r²SCAN+rVV10 predicts that the reaction BH* → B* + H* (decomposition of an adsorbed fragment; the group's H moves to a surface Ge atom that is two bonds from its site) bridging the two atoms of one dimer (Ge and Ge) on otherwise clean Si(001)-(2×1) with a Ge top layer (cell cross-section 2.36 nm² parallel to the surface) has a TS distance between the H and Ge atoms that become bonded of 1.67 Å, a d(B–H) at the TS (bond cleaved) of 1.82 Å and a lower limit of the transition-state imaginary frequency of 835 1/cm.